compound; space group; system; method; result
CuNiCo2(11-20); R3m, No. 160; d_slab = 6.2 Å; r2SCAN meta-GGA; "D(E) averaged from about 0.2 eV below to about 0.2 eV above E_F 0.810 states/eV per atom; spin polarization near the Fermi level -67.95 %; highest spin magnetic moment among all atomic sites 2.091 μ_B"
Mo3W2Ta2P7; P3m1, No. 156; -; optB88-vdW; D(E) averaged from about 0.4 eV below to about 0.4 eV above E_F 0.352 states/eV per atom